Computed values

Crystal & Space group & System & Theory & Remark & Density of states within about 0.4 eV of the Fermi level [states/eV per atom] \\
\hline
cubic Cu₃AsS₄ & P-43m & - & rev-vdW-DF2 & doubtful: the average over energy may be far from the value at the Fermi level itself, and can even change the other way & 0.410 \\
VSiC2 & P3m1 & neutral V interstitial, 48-atom cell & optB86b-vdW & - & 0.463 \\